Computed values

PET-MAD-S 1.6 (machine-learned potential) predicts that orthorhombic MgHg2Te3 in Imm2, orthorhombic has a min. optical phonon freq. at Γ (imag. as negative) of 18.91 cm^-1.